Compound, Space group, Case, Functional, Remark, Result
ordered YSc0.5In0.5N2, #65, -, LMBJ, -, electron band mass 0.40 m_0
In5Al2Sb7, I-4m2, -, r2SCAN, -, density ρ 5.242 g/cm3; ⟨dNN⟩ 2.782 Å; lattice constant a 4.560 Å; c 45.11 Å; mean distance between the indium site and the 4 closest atoms 2.824 Å
BaLi2SiO4, #121, -, rigid-ion Morse (force field), without LO-TO splitting, highest phonon wavenumber at q = 0 (without LO–TO splitting) 842 cm^-1
V2Zr4Ge5, #72, -, PET-OMat-S (machine-learned potential), -, mean atomic volume 17.5 Å³ per atom
ordered Fe3Ga0.5In0.5, #123, -, PET-OMat-S (machine-learned potential), -, shear modulus (VRH average) 54.72 GPa; VRH Young's modulus 143.5 GPa; stiffness matrix element C11 156.4 GPa; stiffness matrix element C12 109.9 GPa; stiffness matrix element C13 112.9 GPa; stiffness matrix element C33 155.0 GPa
Ti2LaNaO6, #123, -, HSE03, -, computed energy gap 3.13 eV
Mo2TiWTe8, #44, uniaxially strained by -1.2% along [010], rev-vdW-DF2, -, DOS near EF (about ±0.4 eV) 0.436 states/eV per atom; energy relative to the unstrained structure 0.449 meV atom⁻¹; uniaxial normal stress (compression negative) -0.490 GPa
Cs3RbOI2, Immm, -, HSE06, -, computed energy gap 1.98 eV
double perovskite UZnBa2O6, -, -, PBEsol, -, formation energy from the elements -2.82 eV/atom
Ru3PtNi2, Pmma, -, SevenNet-0 (machine-learned potential), -, compression modulus 235 GPa
PbMn3Ge2, #191, -, PBEsol, without LO-TO splitting, highest phonon wavenumber at q = 0 (without LO–TO splitting) 313 cm^-1
Cu3Pt, #129, (001) plane strained biaxially by +1.2%, r2SCAN, -, strain along the (001) plane normal -2.168 %